{"compound": "hexagonal cobalt metal (Co)", "space_group": "P63/mmc, #194", "system": "cleavage through a sheet of Re on Co sites in the (0001) plane, Γ_Re = 4.78 nm⁻² (1 per 4 primitive 2D cells), cell charge q = 0, cleaved between atomic planes spaced by 1.98 Å", "method": "r2SCAN on rescaled PBEsol geometries", "remark": "the same calculation in PBEsol missed its lab check", "change in relaxed ideal work of fracture per Re atom (energy at the new surface minus that in the bulk, negative if embrittling) [eV]": 0.30, "relaxed (W_sep − W_sep,pure)/W_sep,pure [%]": 5.3}